formula & symmetry & case & method & remark & result \\
\hline
SrBi2O6 & P-31m & (10-11) surface & r²SCAN+rVV10 & - & surface energy 0.92 J/m2 \\
ordered Mg₀.₆Hg₀.₄Se & I4̄m2, tetragonal & wavelength: 940, thickness: 600, diameter: 5, bias: 1.2, gap: HSE06, bands: hse06, shift: -0.13 & HSE06, with r²SCAN's spin-orbit correction and a shift set by hand & with an input set by hand & calculated band gap in the photodiode 1.24 eV \\